Within r2SCAN, ScY4 (I4/m) (on the lattice of La4Sc) is found to have a phonon-limited basal-plane resistivity at 300 K of 103.9 μΩ cm, a c-axis electron-phonon resistivity at 300 K of 82.14 μΩ cm, a total EPC strength λ of 0.772 and a mean free path of electrons at 300 K of 1.562 nm.

BaTiAs2 (P63/mmc) (on the lattice of BaHfAs2) was studied in r²SCAN+SOC, where its calculated energy gap equals 0.00 eV.

CuRhYMg (F-43m) was studied in PBEsol (remark: without LO-TO splitting), where its highest Γ-point phonon frequency equals 251 1/cm.

Hg4PbSe5 (Imm2) was studied in PBEsol, where its average electron effective mass equals 0.31 m_e.